[BEEF-vdW] Cu₂Sn₃Al in Fmm2, -3.6% uniaxial strain parallel to [010]: volume = 20.1 Å³ per atom
[HSEsol] HfZrAu2Al2 in Amm2: volume = 18.1 Å³ per atom
[DFT-r2SCAN] Bi₆Ga₅In in P3m1, biaxially strained by -1% in the (0001) plane: volume = 32.7 Å³ per atom
[MACE-MPA-0 (machine-learned potential)] SnAuZr₄C₂ in P-6m2: volume = 17.6 Å³ per atom